Within PBEsol on HSE06 geometries, the (Li_{Ga}–Fe_{Ga}) defect complex in wurtzite GaN (P63mc, no. 186) (charge -1, spin 3, about Cs symmetry, nucleus: Ga with 4 N at 1.90 to 1.98 Å, 3.15 Å from the atom with the most spin, mean of 2 alike) (remark: a state with opposed spins is lower; not HSE06's ground state; not a gapped ground state in this method; the isotropic part lacks core polarization) is found to have an isotropic hf interaction constant a of ⁶⁹Ga of 17.4 MHz and a ⁶⁹Ga anisotropic hyperfine parameter b (A∥ = a + 2b) of 1.52 MHz.
The (Be_{Ga}–Al_{Ga}) defect complex in monoclinic Ga2O3 (charge 0, spin 1/2, on the Ga site with 4 O at a mean 1.84 Å and the Ga site with 6 O at a mean 2.00 Å, about C1 symmetry, nucleus: Ga with 6 O at 1.92 to 2.08 Å, 2.08 Å from the atom with the most spin, the lower in isotropic coupling's size of 2 such) was studied in DD-PBE0 on HSE06 geometries (remark: the isotropic part lacks core polarization), where its isotropic hf interaction constant a of ⁶⁹Ga equals -51.3 MHz and its ⁶⁹Ga anisotropic hyperfine parameter b (A∥ = a + 2b) equals -0.92 MHz.
Interstitial Co in zinc-blende GaAs (F-43m) (charge +1, spin 1, about Td symmetry, nucleus: Ga with 4 As at 2.41 to 2.49 Å and 1 Co at 2.57 Å, 2.57 Å from the atom with the most spin, mean of 4 alike) was studied in hybrid DFT (HSE06) (remark: the isotropic part lacks core polarization), where its isotropic hf interaction constant a of ⁶⁹Ga equals -0.10 MHz and its ⁶⁹Ga anisotropic hyperfine parameter b (A∥ = a + 2b) equals -0.95 MHz.